First-principles data

Q: What does r2SCAN on rescaled PBEsol geometries give for a freestanding NW (wire axis ∥ [110], D = 0.87 nm) of nickel (Fm-3m) (14 atoms per repeat) (remark: not checked against measurements)?
A: The energy per atom relative to the bulk crystal at 0 K is 0.745 eV per atom and the (E − E_bulk)/A at 0 K (A the nominal surface area) is 2.48 J/m2.

Task: estimate the RPBE on rescaled r2SCAN geometries result for a free-standing 0.52 nm thick (0001) film of Pd2Al3 (P-3m1) (5 atomic layers, both faces Al-terminated and cut 1.02 Å above the next Pd layer) (remark: not checked against measurements).
Answer: energy per atom relative to the bulk crystal at 0 K 0.494 eV per atom and (E − E_bulk)/A at 0 K (A the nominal surface area) 1.25 J/m2

Q: What does RPBE on rescaled r2SCAN geometries give for a free-standing 1.51 nm diameter [001] nanowire of NiSi (Pnma) (84 atoms per repeat, as Ni42Si42) (remark: not checked against measurements; partly reconstructed from the ideal cut)?
A: The energy per atom relative to the bulk crystal at 0 K is 0.331 eV per atom and the (E − E_bulk)/A at 0 K (A the nominal surface area) is 1.63 J/m2.

Task: estimate the PBEsol on rescaled r2SCAN geometries result for a free-standing 1.09 nm thick (111) film of Al2Sc (Fd-3m) (9 atomic layers, both faces Al-terminated and cut 1.64 Å above the next Sc layer) (remark: not checked against measurements).
Answer: excess energy with respect to bulk at 0 K with metallic aluminum as the reference for surplus atoms 0.216 eV per atom and excess energy normalised by nominal surface area (T = 0 K, extra atoms referred to aluminum metal) 1.06 J/m2

Q: What does PBEsol on rescaled r2SCAN geometries give for a freestanding NW (wire axis ∥ [110], D = 1.84 nm) of titanium(III) nitride (Fm-3m) (84 atoms per repeat, as Ti42N42) (remark: not checked against measurements)?
A: The energy per atom relative to the bulk crystal at 0 K is 0.366 eV per atom and the (E − E_bulk)/A at 0 K (A the nominal surface area) is 2.88 J/m2.

Task: estimate the r2SCAN result for a freestanding NW (wire axis ∥ [2-1-10], D = 1.25 nm) of rhenium (P6_3/mmc) (23 atoms per repeat) (remark: not checked against measurements).
Answer: energy per atom relative to the bulk crystal at 0 K 0.998 eV per atom and (E − E_bulk)/A at 0 K (A the nominal surface area) 3.40 J/m2

Q: What does PBEsol on rescaled r2SCAN geometries give for a freestanding NW (wire axis ∥ [010], D = 0.6 nm) of AlCu3 (Pmmn) (with the a axis shorter than b, 12 atoms per repeat, as Al3Cu9) (remark: not checked against measurements; partly reconstructed from the ideal cut)?
A: The energy per atom relative to the bulk crystal at 0 K is 0.921 eV per atom and the (E − E_bulk)/A at 0 K (A the nominal surface area) is 1.84 J/m2.

Q: What does PBEsol on rescaled r2SCAN geometries give for a free-standing (100) nanofilm (thickness 0.43 nm) of ditungsten nitride (I4_1/amd) (2 atomic layers) (remark: not checked against measurements)?
A: The energy per atom relative to the bulk crystal at 0 K is 0.756 eV per atom and the (E − E_bulk)/A at 0 K (A the nominal surface area) is 2.17 J/m2.

Q: What does r2SCAN give for a free-standing 0.95 nm diameter [001] nanowire of TiSi2 (Cmcm) (18 atoms per repeat, as Ti6Si12) (remark: not checked against measurements; magnetic here, unlike the bulk, perhaps spuriously)?
A: The energy per atom relative to the bulk crystal at 0 K is 0.875 eV per atom and the (E − E_bulk)/A at 0 K (A the nominal surface area) is 2.36 J/m2.